Compound	Space group	Case	Functional	Atomic volume [Å³ per atom]
Nb₂Se₂S	P2₁/m, no. 11	-	r2SCAN+D4	19.3
NaZn2InTe4	I-42m	-	HSE06+D3	31.4
Cd4ZnS5	I-4m2	-	r2SCAN+rVV10	23.8
Zn₃N₂	Ia3̄, no. 206	NSP calculation	r2SCAN	11.5